Calculated properties

crystal & symmetry & functional & remark & result \\
\hline
rhombohedral Cd$_3$LuCsTe$_5$ & R3m & HSE06 & - & calculated minimum direct energy gap 1.95 eV \\
tetragonal CuAgCs$_2$F$_5$ & I4mm & r2SCAN & - & heat of formation -2.20 eV atom⁻¹ \\
orthorhombic AlMn$_2$NaO$_6$ & Cmcm & r2SCAN+rVV10 & the magnetic order is undecided & maximum atomic magnetic moment μ$_{max}$ 2.54 μB; μ_0M_s 0.00 T; energy of the lowest non-ferromagnetic order relative to the ferromagnetic state 0.0 meV per magnetic atom \\
BeCoSiO4 & I-4 & r2SCAN+U & - & volume per atom 10.3 Å³ per atom \\
tetragonal MnGeIrO$_6$ & P$\bar{4}$2$_1$m & r2SCAN & - & maximum altermagnetic spin splitting 0.36 eV; average altermagnetic spin splitting 0.073 eV; energy by which the lowest altermagnetic ordering is favored over its best non-AM competitor 14.0 meV per magnetic atom \\
Mn3Pd2F10 & Pnnm & r2SCAN+U & - & volume per atom 13.5 Å³ per atom \\
cubic Ni$_2$AcPbO$_6$ & Fm$\bar{3}$m & r2SCAN & - & heat of formation -1.69 eV atom⁻¹ \\
monoclinic Mg$_2$Co$_2$O$_8$H$_7$ & Pm & r2SCAN & - & heat of formation -1.50 eV atom⁻¹ \\